First-principles data

gas-phase adduct of NbClF$_4$ with HCl preceding protonolysis to NbCl$_2$F$_3$ and HF, 2S+1 = 1 by ωB97X-D3(BJ) => d(Nb–F) for the bond broken by the reaction 1.87 Å, Mayer bond order of the Nb–F bond broken in the reaction 0.92, d(H–Cl) for the bond broken by the reaction 1.29 Å, Mayer bond order of the H–Cl bond broken in the reaction 0.95, Nb–Cl distance (bond formed in the reaction) 2.89 Å, Nb-Cl Mayer bond order (bond formed by the reaction) 0.30